Within r²SCAN+rVV10, Zr5NiIn2 (space group I4/mcm) is found to have a formation energy of -0.34 eV/atom.
Within r²SCAN+rVV10, CsCd4As2I3 (space group P-4m2) is found to have a formation energy of -0.63 eV/atom.